First-principles data

We ran PBEsol on orthorhombic MgAgN (Pnma) (-0.8% uniaxial strain along [100]) and found that its atomic volume is 12.9 Å^3/atom.
When orthorhombic ordered Hf$_{0.5}$Zr$_{0.5}$O$_2$ (Cmmm) is calculated with LDA, the atomic volume is 12.2 Å^3/atom.